DFT results

alpha-quartz silicon(IV) oxide, complex formed by an O interstitial and an O interstitial, charge +1, C1 but nearly C2 symmetry, local vibrational mode: the only one, mainly a stretch of O-O
functional: PBEsol at r2SCAN's lattice
remark: its lab check passed, but had no case like this
vibrational frequency in the harmonic approximation: 1666 1/cm

Si(100)-(2×1), with one NH2 and one H on each dimer, and every NH2 on the same side of the row, band of the bend of NH bonded to Mo and Si (the lower in wavenumber of 2 such; one mode per cell) at the reacting site after the step N-H* + MoO2Cl2 → N-MoO2Cl* + HCl, 1.2 nm² cell
functional: DFT-PBEsol
remark: the product may have lower forms
vibrational frequency in the harmonic approximation: 816 1/cm

β-Si3N4(0001) (NH2: 6.0 nm⁻², NH: 6.0 nm⁻²), band of the wag of NH2 bonded to Mo and Si (mixed with the twist of NH2 bonded to Mo and Si; one mode per cell) at the reacting site after the step Mo(CO)6 → Mo(CO)5* + CO, 1.5 nm² cell
functional: DFT-PBEsol
remark: such values missed their lab check in r2SCAN+rVV10; the product may have lower forms
vibrational frequency in the harmonic approximation: 985 1/cm

hydroxylated (-111) surface of monoclinic HfO2 with 2.3 terminal OH/nm², 2.3 bridging OH/nm² and 2.3 H2O/nm², band of the bend of OH bonded to Hf (3 modes per cell), 1.3 nm² cell
functional: DFT-PBEsol
remark: such values missed their lab check in r2SCAN+rVV10
harmonic band position averaged over modes with intensities as weights: 692 1/cm